DFT results

With DSH, we obtain for K2CaPbBr6 (potassium calcium lead bromide) in No. 225 a calculated band gap of 5.9 eV. With HSE06 hybrid DFT, we obtain for LaPd2Sb in Fm-3m a calculated band gap of 0.0 eV. Calculations on Mg4Te3S in No. 38 with GGA-PBEsol yield a calculated band gap of 1.6 eV. Calculations on Zr3TiNb2Ge4 (zirconium titanium niobium germanide) in No. 38 (shear strain of +2.25% between the [001] and [010] directions) with BEEF-vdW yield a calculated band gap of 0.0 eV. Calculations on Zr2WTi2C5 (zirconium tungsten titanium carbide) in No. 166 (at 16 GPa) with HSE12s yield a calculated band gap of 0.0 eV. With HSE06 hybrid DFT, we obtain for Cd3Ni9CN2 in No. 164 a calculated band gap of 0.0 eV. With GGA-PBEsol, we obtain for BiBr2I in P63/mmc a calculated band gap of 0.0 eV. With PBEsol+DMFT, we obtain for intermetallic MnPd4 in No. 2 a calculated band gap of 0.0 eV. With PBEsol+DMFT, we obtain for hematophanite (Fe3Pb4O8Cl) (at 3 GPa) a calculated band gap of 1.0 eV. With GGA-PBEsol, we obtain for Au2BeSiTeSe3 in No. 1 a calculated band gap of 0.9 eV. Calculations on Tl2Ti2O7 in C2/m (on the lattice of In2Ti2O7) with SCAN+rVV10 yield a calculated band gap of 2.2 eV. Calculations on M-diniobium pentoxide (+1% [110] uniaxial strain) with HSE06 hybrid DFT yield a calculated band gap of 3.2 eV. Experimentally, unstrained Nb2O5 (phase not stated) has a band gap of 3.4 eV (approximate). Calculations on Ni2RuTaO6 in R3 with OFR2 yield a calculated band gap of 0.0 eV. With HSE06 hybrid DFT, we obtain for BaYAgSe3 (barium yttrium silver selenide) in No. 63 ((001)-plane biaxial strain: -1%) a calculated band gap of 2.1 eV. Calculations on lonsdaleite germanium (shear strain of +3% between the [0001] and [1-100] directions) with r2SCANh yield a calculated band gap of 0.5 eV. Calculations on Ga2Al2BP5 in No. 160 (R3m configuration, 29% heteroatomic pairs) with GW (G₀W₀@r2SCAN) yield a calculated band gap of 1.7 eV. With PBE0, we obtain for Sn4S6SeTe in R3m (+1.8% shear strain between [11-20] and [0001]) a calculated band gap of 1.7 eV. Calculations on intermetallic CoPt6In in No. 123 (under biaxial strain of +1% in the (001) plane, other dimensions fixed) with r2SCAN meta-GGA (remark: not the ground state) yield a calculated band gap of 0.0 eV. Calculations on C13H10N4Te5 in C2 (+1.5% biaxial strain in the (010) plane) with RS-DDH yield a calculated band gap of 2.5 eV. With HSE12s, we obtain for intermetallic Fe5Pt4Ni in No. 123 (+0.75% [001] uniaxial strain) a calculated band gap of 0.0 eV. With WC, we obtain for SnCa6SiO2 in No. 123 ((110)-plane biaxial strain: -2.4%) a calculated band gap of 0.0 eV. Calculations on YLuAl2O6 (yttrium lutetium aluminum oxide) in No. 123 (lattice fixed to that of LaLuAl2O6) with rev-vdW-DF2 yield a calculated band gap of 2.9 eV. With HSE06+D3, we obtain for AlGa7TeSe7 in No. 156 a calculated band gap of 1.5 eV. Calculations on In4PAsSb2 in No. 39 (at 0.5 GPa) with r2SCANh yield a calculated band gap of 0.5 eV. Calculations on intermetallic NbW5Mo in No. 42 ((010)-plane biaxial strain: +1%) with r2SCAN meta-GGA yield a calculated band gap of 0.0 eV. With HSE06 hybrid DFT, we obtain for intermetallic Ta6PtAl in No. 200 a calculated band gap of 0.0 eV. Calculations on Sc4Ag2AuAl in R-3m with HSE06 hybrid DFT yield a calculated band gap of 0.0 eV. Calculations on ZnSe in Fm-3m with rMS-RPBEl yield a calculated band gap of 0.0 eV. In experiments on ZnSe (sphalerite, F-43m), the band gap is 2.58 eV (at Γ). Calculations on zinc tungsten oxide in No. 13 with HSE06 hybrid DFT yield a calculated band gap of 4.5 eV. Calculations on Ca2AlNbO6 (calcium aluminum niobium oxide) in No. 225 with revTPSS yield a calculated band gap of 2.9 eV. With evGW0@PBEsol, we obtain for HgGaBr4 in P-1 a calculated band gap of 4.4 eV. Calculations on Al5InAs5Sb in No. 8 (+0.8% [010] uniaxial strain) with HSE06 hybrid DFT yield a calculated band gap of 1.7 eV.